Calculated properties

Task: estimate the SG4 result for trigonal Pd2Sn3 in P-3m1, #164.
Answer: formation energy from the elements -0.4 eV per atom

Q: What does PET-OMAD-S (machine-learned potential) give for cubic In2NV6 in Fm-3m, #225?
A: The formation energy from the elements is -0.3 eV per atom.

Task: estimate the LDA result for monoclinic S3SeTiZr in Cm, #8 (remark: doubtful: it includes the strain energy of another functional's geometry).
Answer: formation energy from the elements -1.5 eV per atom

Q: What does r²SCAN give for cubic IrMoTiV in F-43m, #216?
A: The formation energy from the elements is -0.6 eV per atom.

Task: estimate the AM05 result for monoclinic S8Sn2TiW in C2/m, #12 (remark: doubtful: it includes the strain energy of another functional's geometry).
Answer: formation energy from the elements -0.5 eV per atom

Q: What does PET-OMat-S (machine-learned potential) give for tetragonal MgSm2Y in P4mm, #99?
A: The formation energy from the elements is 0.0 eV per atom.

Task: estimate the TM result for tetragonal RhSc4Zr in P4/mmm, #123.
Answer: formation energy from the elements -0.3 eV per atom

Task: estimate the SevenNet-0 (machine-learned potential) result for hexagonal GePd6Si2 in P-62m, #189 (remark: doubtful: it relaxed to a cell whose proportions differ from the given one's by over 8%).
Answer: formation energy from the elements -0.6 eV per atom

Task: estimate the PET-OMat-S (machine-learned potential) result for tetragonal Al4Ti5Y in P4/mmm, #123.
Answer: formation energy from the elements -0.2 eV per atom

Q: What does SCAN+rVV10 give for Ag2MgHgF6 in R-3?
A: The formation energy from the elements is -2.1 eV per atom.

Task: estimate the r²SCAN+rVV10 result for AgBTeSe in I212121.
Answer: formation energy from the elements 0.0 eV per atom

Task: estimate the PET-OMAD-S (machine-learned potential) result for tetragonal Pd2PtZr in P4/mmm, #123.
Answer: formation energy from the elements -0.9 eV per atom

Task: estimate the r²SCAN result for rhombohedral Al8As3Sb5 in R3, #146.
Answer: formation energy from the elements -0.2 eV per atom

Q: What does HSE06 give for rhombohedral Au4P2Sr in R-3m, #166?
A: The formation energy from the elements is -0.3 eV per atom.

Q: What does r²SCAN+D3(BJ)-ATM give for tetragonal AuMgSi2Sr in I-4m2, #119?
A: The formation energy from the elements is -0.5 eV per atom.

Q: What does LDA give for Sc3Co2Ga in P4/mmm (remark: doubtful: it includes the strain energy of another functional's geometry)?
A: The formation energy from the elements is -0.4 eV per atom.

Task: estimate the RPA@r²SCAN result for trigonal AsHSrZn in P3m1, #156.
Answer: formation energy from the elements -0.8 eV per atom

Q: What does LDA give for fergusonite yttrium niobate in C2/c, #15 (remark: doubtful: it includes the strain energy of another functional's geometry)?
A: The formation energy from the elements is -3.5 eV per atom.

Task: estimate the HSE06 result for rhombohedral C6Ca in R-3m, #166.
Answer: formation energy from the elements -0.1 eV per atom

Q: What does rev-vdW-DF2 give for Rb2LiIrBr6 in P-3m1?
A: The formation energy from the elements is -1.4 eV per atom.

Q: What does MS2 give for monoclinic Br4CsIn2Tl in P2/m, #10 (remark: doubtful: it includes the strain energy of another functional's geometry)?
A: The formation energy from the elements is -1.0 eV per atom.

Q: What does LDA give for orthorhombic Ba2CaS4Sr in Cmmm, #65?
A: The formation energy from the elements is -2.4 eV per atom.

Q: What does SCAN give for tetragonal AuInSc2 in P4/mmm, #123?
A: The formation energy from the elements is -0.9 eV per atom.

Task: estimate the PET-OMat-S (machine-learned potential) result for monoclinic Ag2Bi2K3Rb in Pm, #6.
Answer: formation energy from the elements -0.3 eV per atom